Computed values

| Formula | Space group | Case | Functional | Remark | ΔH_f [eV atom⁻¹] | lab value |
|---|---|---|---|---|---|---|
| FePd2SeS | Ima2 | - | HSE | doubtful: it includes the strain energy of another functional's geometry | -0.09 | - |
| hexagonal VNbTa₂N₄ | P-6m2, #187 | - | LDA | doubtful: it includes the strain energy of another functional's geometry | -1.77 | - |
| AgCuGa2Se4 | I-4 | - | GGA-PBEsol | - | -0.43 | - |
| tetragonal Al₈Si | I4/mmm, #139 | - | r2SCAN-L | doubtful: it includes the strain energy of another functional's geometry | 0.08 | - |
| monoclinic ZnMgHgBe₃Te₆ | Cm, #8 | - | r2SCAN+SOC | doubtful: it includes the strain energy of another functional's geometry | -0.45 | - |
| tetragonal AlRu₂Si | P4/mmm, #123 | - | MS-B86bl | doubtful: it includes the strain energy of another functional's geometry | -0.77 | - |
| monoclinic Ta₂O₅ | C2/m, #12 | - | HSE | - | -2.85 | Ta2O5 (phase not stated): formation enthalpy = -489 kcal/mol (298 K) |
| trigonal PtSnHfS₆ | P312, #149 | 2D slab, 1 layer | optB88-vdW | doubtful: it includes the strain energy of another functional's geometry | -0.85 | - |
| orthorhombic NbLu₂LaO₇ | Cmcm, #63 | - | SevenNet-0 (machine-learned potential) | - | -3.38 | - |
| HgB2SnO6 | R-3 | - | SevenNet-l3i5 (machine-learned potential) | - | -1.75 | - |
| Ni2InSn3 | Pn-3m | - | HSE | - | -0.23 | - |
| tetragonal NiHf₂Si₂ | P4/mbm, #127 | - | SCAN | doubtful: it includes the strain energy of another functional's geometry | -0.77 | - |
| Ru4Bi7Pb | Cm | - | PET-MAD-S 1.6 (machine-learned potential) | - | 0.10 | - |
| monoclinic ordered AgBr₀.₅Cl₁.₅ | Pm, #6 | - | LDA | doubtful: it includes the strain energy of another functional's geometry | -0.50 | - |
| orthorhombic Co₁₀V₃Ta₃ | Imm2, #44 | - | PET-OMat-S (machine-learned potential) | - | -0.17 | - |
| orthorhombic VLuO₃ | Pnma, #62 | - | rMS-RPBEl | doubtful: it includes the strain energy of another functional's geometry | -2.81 | - |